Simulation summary

sinoite (disilicon dinitride oxide), boron substituting for silicon adjacent to boron substituting for silicon, charge -1, spin 1/2, about C1 symmetry, nucleus: O with 2 Si at 1.62 to 1.63 Å, 2.82 Å from the atom with the most spin; DFT-HSE06; smallest-magnitude principal value of the ¹⁷O hyperfine tensor: -0.52 MHz; intermediate-magnitude principal value of the ¹⁷O hyperfine tensor: -0.59 MHz; ¹⁷O HFC principal value Aii (greatest in magnitude): -9.80 MHz; core spin-polarisation contribution to A_iso(¹⁷O): 2.27 MHz
diffusion of the interstitial N along the (211) twin boundary in C11b MoSi2; RPBE (remark: not checked against measurements); energy barrier to migration along [1-20]: 0.86 eV; energy barrier to migration along [21-5]: 0.86 eV; lowest-direction migration energy relative to bulk: -0.01 eV; migration barrier in the easiest direction minus the bulk's, plus the segregation energy: -1.97 eV
ZrS2/CuBiP2S6 heterostructure (monolayer on polar monolayer), √3×√3 supercell stacked on 1×1 with a 30° rotation, lattice mismatch taken up by the polar layer, whose dipole points towards the ZrS2 on its side with Cu; r2SCAN+rVV10 (remark: not checked against measurements); valence band discontinuity (Ev of ZrS2 minus Ev of the polar layer): -0.687 eV; valence-band maximum (VBM) energy of ZrS2 aligned to the vacuum beneath the polar layer: -7.124 eV; conduction band offset of ZrS2 relative to the polar layer: -1.508 eV; E_CBM(ZrS2) − E_vac(below the polar layer): -5.597 eV
gas-phase dipolar dissociation e⁻ + MoO2Cl2(thf) → MoO2Cl2⁻ + THF⁺ + e⁻, thf: tetrahydrofuran; PBE0-D3(BJ)//ωB97X-D3(BJ) (remark: not checked against measurements); thermodynamic threshold energy at 0 K: 6.98 eV
As2Se3 (arsenic selenide) in #12, tellurium substituting for selenium, 4i site, CN = 3 (As), d_avg = 2.62 Å, each μ equal to that of the pure element; rev-vdW-DF2 with HSE06 band edges (remark: a lower state may be missing; not checked against measurements); formation energy with the Fermi level at midgap: 0.22 eV; preferred defect charge q with the electron chemical potential at mid-gap: 0.00 e
hexagonal La2O3 in P-3m1, vanadium (V, which isn't a vacancy) on La's site, charge 0, spin 1, about C3v symmetry, nucleus: O with 1 V at 1.91 Å and 3 La at 2.51 to 2.57 Å, 1.91 Å from the atom with the most spin, mean of 3 alike; r2SCAN on HSE06 geometries; CQ(¹⁷O): 1.25 MHz; integrated spin magnetization in the atom's Voronoi volume: 0.017 electrons
one Se atom on free-standing pristine monolayer 1H-WSe2; rev-vdW-DF2 on r2SCAN+rVV10 geometries (remark: r2SCAN+rVV10 missed the one such barrier measured; bonds of the sheet break open; new bonds form within the sheet; the atom probably desorbs more easily than it passes; the top is a crossing of two spin states, not a saddle; changing places with one of the sheet's atoms may be far easier; partly strain, at r2SCAN+rVV10's lattice constant); penetration barrier through the sheet from the landing site: 5.19 eV
amorphous ternary oxide containing indium and zinc in a mole ratio of 5 to 1, In atom (bonded to 5 O; 3.41 Å from the defect) at interstitial H (charge -1; as a hydroxyl; nearest metals Zn at 2.5 Å, In at 2.6 Å, In at 2.9 Å, In at 2.9 Å and In at 3.0 Å); DFT-r2SCAN (remark: such values missed their lab check, which had only other elements; a learned potential made the glass; it may ionize in a larger cell; metals trap two of the electrons, and in HSE06 such forms are almost never as stable as charge +1); indium-115 quadrupolar coupling C_Q: 218 MHz; asymmetry parameter η of the electric field gradient tensor: 0.58